Relaxed structures from a DFT study of Sn on Si's site at the C core of the 90° Shockley partial in SiC (F-43m)

They can include metastable forms and reference structures, such as a clean host or a free molecule. Learned potentials proposed many of the starting structures, and made any amorphous part.

The defect in the perfect supercell (C288Si287Sn, charge -2), relaxed in r2SCAN:
576
Lattice="16.0065 -15.0911 0 16.0065 15.0911 0 0 0 12.3218" pbc="T T T"
C 16.006 -13.205 0
Si 17.784 -12.578 0
C 12.449 -10.686 0.001
C 17.781 -10.692 0.001
Si 14.227 -10.059 0
Si 19.558 -10.066 0.001
C 8.892 -8.172 0
C 14.225 -8.174 0
C 19.553 -8.18 0.002
Si 21.328 -7.553 0.003
Si 10.67 -7.544 0
Si 16.003 -7.547 0.001
C 10.67 -5.659 0
C 16.001 -5.661 0.001
C 21.304 -5.664 0.015
Si 7.115 -5.03 0
Si 12.448 -5.031 0
Si 17.778 -5.032 0.002
Si 23.071 -5.038 0.017
C 7.115 -3.144 0
C 12.449 -3.145 0
C 17.783 -3.146 0.001
C 23.119 -3.144 0
C 28.457 -3.146 0
Si 3.559 -2.516 0
Si 8.893 -2.516 0
Si 14.228 -2.517 0
Si 19.561 -2.516 0.001
Si 24.888 -2.469 0.017
C 3.558 -0.63 0
C 8.893 -0.63 0
C 14.229 -0.632 0
C 19.563 -0.629 0
C 24.89 -0.594 0.015
C 30.237 -0.627 0
Si 0.002 0 0.001
Si 5.336 -0.002 0
Si 10.672 -0.003 0
Si 16.007 -0.002 0
Si 21.341 0.001 0.001
Si 26.678 0.013 0.003
C 5.335 1.884 0
C 10.672 1.883 0
C 16.008 1.884 0
C 21.342 1.888 0
C 26.678 1.896 0.002
Si 7.114 2.511 0.001
Si 12.452 2.509 0
Si 17.786 2.514 0
Si 23.119 2.522 0.001
Si 28.457 2.52 0
C 7.113 4.397 0
C 12.453 4.395 0.001
C 17.787 4.4 0
C 23.12 4.406 0
Si 8.893 5.025 0.001
Si 14.231 5.026 0
Si 19.565 5.03 0
Si 24.898 5.034 0
C 8.893 6.914 0
C 14.232 6.913 0.001
C 19.566 6.917 0
Si 10.691 7.509 0.03
Si 16.01 7.544 0
Si 21.343 7.547 0
C 16.013 9.431 0.001
C 21.344 9.433 0
Si 12.489 10.052 0.03
Si 17.79 10.06 0
C 17.788 11.947 0
Si 14.232 12.576 0.001
C 10.768 9.361 0.162
Si 15.117 -12.576 1.54
C 15.115 -10.69 1.541
C 20.451 -10.691 1.54
Si 11.559 -10.059 1.541
Si 16.893 -10.062 1.541
C 11.559 -8.173 1.541
C 16.89 -8.176 1.541
C 22.229 -8.176 1.54
Si 8.003 -7.544 1.54
Si 13.337 -7.546 1.541
Si 18.667 -7.548 1.542
C 8.004 -5.658 1.54
C 13.336 -5.66 1.541
C 18.659 -5.661 1.546
C 24.009 -5.661 1.539
Si 9.782 -5.03 1.54
Si 15.114 -5.032 1.541
Si 20.433 -5.032 1.549
C 4.448 -3.144 1.54
C 9.782 -3.144 1.54
C 15.116 -3.146 1.54
C 20.448 -3.144 1.542
C 25.788 -3.145 1.539
Si 6.226 -2.515 1.54
Si 11.56 -2.517 1.54
Si 16.894 -2.517 1.541
Si 22.227 -2.514 1.542
Si 27.568 -2.515 1.541
C 0.891 -0.629 1.541
C 6.226 -0.63 1.541
C 11.561 -0.631 1.54
C 16.896 -0.631 1.54
C 22.229 -0.626 1.542
C 27.566 -0.627 1.54
Si 2.669 0 1.541
Si 8.004 -0.002 1.541
Si 13.34 -0.004 1.54
Si 18.674 -0.001 1.54
Si 24.003 0.018 1.548
Si 29.346 0 1.54
C 2.668 1.886 1.541
C 8.004 1.883 1.541
C 13.341 1.881 1.54
C 18.675 1.886 1.54
C 24.006 1.899 1.546
C 29.345 1.887 1.54
Si 4.446 2.514 1.54
Si 9.783 2.51 1.541
Si 15.119 2.512 1.54
Si 20.453 2.516 1.54
Si 25.787 2.521 1.542
C 9.784 4.396 1.541
C 15.12 4.398 1.54
C 20.453 4.402 1.54
C 25.787 4.406 1.541
Si 6.224 5.028 1.54
Si 11.569 5.011 1.55
Si 16.898 5.028 1.54
Si 22.231 5.034 1.541
C 16.9 6.915 1.54
C 22.232 6.919 1.54
Si 8.002 7.543 1.541
Si 13.35 7.537 1.548
Si 18.678 7.545 1.54
C 18.679 9.432 1.54
Si 15.137 10.058 1.549
Si 20.456 10.061 1.54
C 15.122 11.946 1.541
Si 16.9 12.576 1.541
Si 25.798 -5.038 1.583
C 11.576 6.885 1.56
C 13.373 9.426 1.56
C 16.006 -13.205 3.081
Si 17.785 -12.577 3.081
C 12.448 -10.689 3.081
C 17.784 -10.69 3.081
Si 14.226 -10.061 3.081
Si 19.562 -10.062 3.081
C 8.892 -8.172 3.081
C 14.225 -8.175 3.081
C 19.561 -8.175 3.081
Si 10.67 -7.545 3.081
Si 16.002 -7.547 3.081
Si 21.34 -7.547 3.081
C 10.67 -5.659 3.08
C 16 -5.661 3.082
C 21.337 -5.66 3.081
Si 7.116 -5.029 3.08
Si 12.447 -5.031 3.081
Si 17.776 -5.031 3.084
Si 23.117 -5.031 3.081
C 7.115 -3.144 3.08
C 12.449 -3.146 3.08
C 17.782 -3.145 3.081
C 23.118 -3.144 3.081
C 28.458 -3.147 3.081
Si 3.56 -2.515 3.081
Si 8.893 -2.516 3.081
Si 14.227 -2.518 3.08
Si 19.56 -2.515 3.082
Si 24.897 -2.513 3.081
C 3.559 -0.629 3.081
C 8.893 -0.63 3.081
C 14.229 -0.633 3.08
C 19.561 -0.628 3.081
C 24.897 -0.626 3.081
C 30.235 -0.63 3.08
Si 0.001 -0.001 3.081
Si 5.337 0 3.081
Si 10.672 -0.003 3.081
Si 16.007 -0.003 3.08
Si 21.339 0.002 3.082
Si 26.676 0.001 3.081
C 5.336 1.886 3.081
C 10.673 1.882 3.081
C 16.008 1.883 3.08
C 21.341 1.888 3.081
C 26.676 1.888 3.081
Si 7.115 2.514 3.081
Si 12.454 2.505 3.083
Si 17.786 2.514 3.08
Si 23.117 2.522 3.083
Si 28.455 2.515 3.081
C 7.115 4.4 3.081
C 12.458 4.386 3.086
C 17.788 4.4 3.08
C 23.119 4.407 3.082
Si 8.894 5.027 3.081
Si 14.234 5.023 3.083
Si 19.565 5.031 3.08
Si 24.898 5.033 3.081
C 8.895 6.914 3.081
C 14.238 6.909 3.084
C 19.567 6.917 3.08
Si 10.677 7.536 3.087
Si 16.015 7.542 3.082
Si 21.344 7.548 3.08
C 10.678 9.425 3.105
C 16.023 9.429 3.085
C 21.345 9.433 3.08
Si 12.459 10.056 3.087
Si 17.796 10.06 3.083
C 17.789 11.947 3.081
Si 14.231 12.574 3.081
Si 15.116 -12.577 4.621
C 15.116 -10.69 4.621
C 20.452 -10.69 4.621
Si 11.559 -10.06 4.621
Si 16.894 -10.062 4.621
C 11.558 -8.174 4.621
C 16.893 -8.175 4.621
C 22.231 -8.175 4.621
Si 8.003 -7.543 4.621
Si 13.336 -7.546 4.621
Si 18.671 -7.546 4.621
C 8.004 -5.658 4.621
C 13.335 -5.66 4.621
C 18.67 -5.66 4.621
C 24.009 -5.66 4.621
Si 9.781 -5.03 4.621
Si 15.111 -5.032 4.621
Si 20.449 -5.031 4.621
Si 25.791 -5.033 4.621
C 4.449 -3.143 4.621
C 9.782 -3.145 4.621
C 15.115 -3.146 4.621
C 20.45 -3.144 4.621
C 25.787 -3.144 4.621
Si 6.227 -2.515 4.621
Si 11.56 -2.517 4.621
Si 16.893 -2.516 4.621
Si 22.229 -2.514 4.621
Si 27.567 -2.517 4.621
C 0.89 -0.629 4.621
C 6.226 -0.629 4.621
C 11.561 -0.632 4.621
C 16.895 -0.63 4.621
C 22.229 -0.628 4.621
C 27.566 -0.629 4.621
Si 2.669 0 4.621
Si 8.005 -0.001 4.621
Si 13.341 -0.007 4.621
Si 18.672 0 4.621
Si 24.007 0.003 4.621
Si 29.345 -0.001 4.621
C 2.668 1.886 4.621
C 8.004 1.885 4.621
C 13.343 1.876 4.621
C 18.674 1.886 4.621
C 24.008 1.89 4.621
C 29.344 1.886 4.621
Si 4.447 2.515 4.621
Si 9.784 2.512 4.621
Si 15.12 2.509 4.621
Si 20.451 2.517 4.621
Si 25.787 2.517 4.621
C 9.785 4.398 4.621
C 15.123 4.395 4.621
C 20.453 4.403 4.621
C 25.787 4.403 4.621
Si 6.225 5.029 4.621
Si 11.566 5.02 4.621
Si 16.9 5.027 4.621
Si 22.23 5.035 4.621
C 11.569 6.906 4.621
C 16.904 6.913 4.621
C 22.231 6.92 4.621
Si 8.004 7.544 4.621
Si 13.347 7.539 4.621
Si 18.68 7.545 4.621
C 13.351 9.427 4.621
C 18.685 9.431 4.621
Si 15.128 10.058 4.621
Si 20.459 10.062 4.621
C 15.121 11.945 4.621
Si 16.899 12.575 4.621
C 10.678 9.426 6.136
C 16.006 -13.205 6.161
Si 17.785 -12.577 6.161
C 12.448 -10.689 6.161
C 17.784 -10.69 6.161
Si 14.226 -10.061 6.161
Si 19.562 -10.062 6.161
C 8.892 -8.172 6.161
C 14.225 -8.175 6.161
C 19.561 -8.175 6.161
Si 10.67 -7.545 6.161
Si 16.002 -7.547 6.16
Si 21.34 -7.546 6.161
C 10.67 -5.659 6.161
C 16 -5.661 6.16
C 21.337 -5.66 6.16
Si 7.116 -5.029 6.161
Si 12.447 -5.031 6.161
Si 17.776 -5.031 6.158
Si 23.117 -5.031 6.16
C 7.115 -3.144 6.161
C 12.449 -3.146 6.161
C 17.782 -3.145 6.16
C 23.119 -3.144 6.161
C 28.458 -3.146 6.16
Si 3.56 -2.515 6.161
Si 8.893 -2.516 6.161
Si 14.227 -2.518 6.162
Si 19.56 -2.515 6.16
Si 24.897 -2.513 6.16
C 3.559 -0.629 6.161
C 8.893 -0.63 6.161
C 14.229 -0.633 6.162
C 19.561 -0.628 6.16
C 24.897 -0.626 6.16
C 30.235 -0.63 6.161
Si 0.001 -0.001 6.161
Si 5.337 0 6.161
Si 10.672 -0.003 6.161
Si 16.007 -0.003 6.162
Si 21.339 0.002 6.16
Si 26.676 0.001 6.161
C 5.336 1.886 6.161
C 10.673 1.882 6.161
C 16.008 1.883 6.162
C 21.34 1.888 6.16
C 26.676 1.888 6.161
Si 7.115 2.514 6.161
Si 12.454 2.505 6.159
Si 17.786 2.514 6.162
Si 23.117 2.522 6.158
Si 28.455 2.515 6.161
C 7.115 4.4 6.161
C 12.458 4.386 6.156
C 17.788 4.4 6.162
C 23.119 4.407 6.159
Si 8.894 5.027 6.161
Si 14.234 5.023 6.159
Si 19.565 5.031 6.161
Si 24.898 5.034 6.16
C 8.895 6.914 6.16
C 14.239 6.909 6.157
C 19.567 6.917 6.162
Si 10.677 7.536 6.155
Si 16.015 7.542 6.159
Si 21.344 7.547 6.161
C 16.023 9.429 6.156
C 21.345 9.433 6.162
Si 12.459 10.057 6.155
Si 17.796 10.06 6.159
C 17.789 11.947 6.16
Si 14.231 12.575 6.161
Si 15.117 -12.576 7.701
C 15.115 -10.69 7.701
C 20.452 -10.691 7.701
Si 11.559 -10.059 7.701
Si 16.893 -10.062 7.701
C 11.559 -8.173 7.701
C 16.89 -8.176 7.7
C 22.229 -8.176 7.702
Si 8.003 -7.544 7.701
Si 13.337 -7.546 7.701
Si 18.667 -7.548 7.699
C 8.004 -5.658 7.701
C 13.336 -5.66 7.701
C 18.66 -5.661 7.696
C 24.009 -5.661 7.703
Si 9.782 -5.03 7.701
Si 15.114 -5.032 7.701
Si 20.433 -5.032 7.693
Si 25.798 -5.039 7.659
C 4.448 -3.144 7.701
C 9.782 -3.144 7.701
C 15.116 -3.146 7.702
C 20.448 -3.144 7.699
C 25.788 -3.145 7.703
Si 6.226 -2.515 7.701
Si 11.56 -2.517 7.702
Si 16.894 -2.517 7.701
Si 22.228 -2.514 7.7
Si 27.568 -2.515 7.701
C 0.891 -0.629 7.701
C 6.226 -0.63 7.701
C 11.561 -0.631 7.701
C 16.896 -0.631 7.702
C 22.229 -0.626 7.699
C 27.566 -0.627 7.701
Si 2.669 0 7.701
Si 8.004 -0.002 7.701
Si 13.34 -0.004 7.702
Si 18.674 -0.001 7.702
Si 24.003 0.018 7.693
Si 29.346 0 7.701
C 2.668 1.886 7.701
C 8.004 1.883 7.701
C 13.341 1.881 7.702
C 18.675 1.886 7.702
C 24.005 1.9 7.696
C 29.345 1.887 7.701
Si 4.446 2.514 7.701
Si 9.783 2.51 7.701
Si 15.119 2.512 7.702
Si 20.453 2.516 7.701
Si 25.787 2.521 7.699
C 9.784 4.396 7.7
C 15.12 4.398 7.702
C 20.453 4.402 7.701
C 25.787 4.406 7.7
Si 6.224 5.028 7.701
Si 11.569 5.011 7.692
Si 16.898 5.028 7.702
Si 22.231 5.034 7.701
C 11.577 6.885 7.681
C 16.9 6.915 7.702
C 22.232 6.919 7.701
Si 8.002 7.543 7.701
Si 13.35 7.537 7.694
Si 18.678 7.545 7.702
C 13.373 9.426 7.681
C 18.679 9.432 7.702
Si 15.137 10.058 7.692
Si 20.456 10.061 7.702
C 15.122 11.946 7.7
Si 16.9 12.576 7.701
C 10.768 9.361 9.079
C 16.006 -13.205 9.241
Si 17.784 -12.578 9.241
C 12.449 -10.686 9.241
C 17.781 -10.692 9.241
Si 14.227 -10.059 9.241
Si 19.558 -10.066 9.241
C 8.892 -8.172 9.241
C 14.225 -8.174 9.241
C 19.553 -8.18 9.24
Si 21.328 -7.553 9.239
Si 10.67 -7.544 9.241
Si 16.003 -7.547 9.241
C 10.67 -5.659 9.242
C 16.001 -5.661 9.241
C 21.305 -5.664 9.227
Si 7.115 -5.03 9.242
Si 12.448 -5.031 9.242
Si 17.778 -5.032 9.24
Si 23.072 -5.038 9.225
C 7.115 -3.144 9.242
C 12.449 -3.145 9.242
C 17.783 -3.146 9.241
C 23.119 -3.144 9.242
C 28.457 -3.145 9.242
Si 3.559 -2.515 9.241
Si 8.893 -2.516 9.242
Si 14.228 -2.517 9.242
Si 19.561 -2.516 9.241
Si 24.888 -2.469 9.225
C 3.558 -0.63 9.241
C 8.893 -0.63 9.241
C 14.229 -0.632 9.242
C 19.563 -0.629 9.241
C 24.89 -0.594 9.227
C 30.237 -0.627 9.241
Si 0.002 0 9.241
Si 5.336 -0.002 9.241
Si 10.672 -0.003 9.242
Si 16.007 -0.002 9.242
Si 21.341 0.001 9.241
Si 26.678 0.014 9.239
C 5.335 1.884 9.241
C 10.672 1.883 9.242
C 16.008 1.884 9.242
C 21.342 1.888 9.241
C 26.677 1.897 9.24
Si 7.114 2.511 9.241
Si 12.452 2.51 9.242
Si 17.786 2.514 9.242
Si 23.119 2.522 9.24
Si 28.457 2.52 9.241
C 7.113 4.397 9.241
C 12.453 4.395 9.241
C 17.787 4.4 9.242
C 23.12 4.406 9.241
Si 8.893 5.025 9.241
Si 14.231 5.026 9.241
Si 19.565 5.03 9.242
Si 24.898 5.034 9.241
C 8.893 6.914 9.242
C 14.232 6.913 9.241
C 19.566 6.917 9.242
Si 10.691 7.509 9.211
Si 16.011 7.544 9.241
Si 21.343 7.547 9.242
C 16.013 9.431 9.241
C 21.344 9.433 9.242
Si 12.489 10.052 9.211
Si 17.79 10.06 9.242
C 17.788 11.947 9.241
Si 14.232 12.576 9.241
Si 15.12 -12.571 10.782
C 15.117 -10.687 10.782
C 20.443 -10.701 10.782
Si 11.56 -10.058 10.782
Si 16.894 -10.061 10.782
C 11.559 -8.173 10.782
C 16.891 -8.176 10.782
C 22.203 -8.204 10.782
Si 8.003 -7.544 10.782
Si 13.337 -7.545 10.782
Si 18.667 -7.548 10.782
C 8.004 -5.658 10.782
C 13.337 -5.66 10.782
C 18.663 -5.662 10.782
C 23.816 -5.729 10.781
Si 9.782 -5.03 10.782
Si 15.114 -5.032 10.782
Si 20.437 -5.033 10.782
Sn 25.787 -5.032 10.782
C 4.448 -3.144 10.782
C 9.782 -3.144 10.782
C 15.116 -3.146 10.782
C 20.45 -3.146 10.782
C 25.787 -2.941 10.782
Si 6.226 -2.516 10.782
Si 11.56 -2.517 10.782
Si 16.895 -2.517 10.782
Si 22.228 -2.514 10.782
Si 27.586 -2.469 10.782
C 0.89 -0.63 10.782
C 6.225 -0.63 10.782
C 11.561 -0.631 10.782
C 16.896 -0.631 10.782
C 22.231 -0.627 10.782
C 27.584 -0.595 10.781
Si 2.667 -0.003 10.782
Si 8.004 -0.002 10.782
Si 13.34 -0.004 10.782
Si 18.674 -0.001 10.782
Si 24.006 0.014 10.782
Si 29.355 0.016 10.781
C 2.665 1.882 10.782
C 8.004 1.884 10.782
C 13.341 1.882 10.782
C 18.675 1.886 10.782
C 24.008 1.897 10.782
C 29.351 1.898 10.782
Si 4.442 2.508 10.782
Si 9.783 2.511 10.782
Si 15.119 2.512 10.782
Si 20.453 2.516 10.782
Si 25.788 2.522 10.782
C 9.783 4.398 10.782
C 15.12 4.399 10.782
C 20.454 4.402 10.782
C 25.787 4.407 10.782
Si 6.212 5.013 10.782
Si 11.563 5.024 10.782
Si 16.898 5.029 10.782
Si 22.231 5.033 10.782
C 11.563 6.913 10.781
C 16.899 6.915 10.782
C 22.232 6.919 10.782
Si 7.965 7.509 10.781
Si 13.343 7.542 10.782
Si 18.677 7.545 10.782
C 13.342 9.429 10.782
C 18.678 9.431 10.782
Si 15.123 10.059 10.782
Si 20.456 10.061 10.782
C 15.12 11.946 10.781
Si 16.898 12.575 10.781
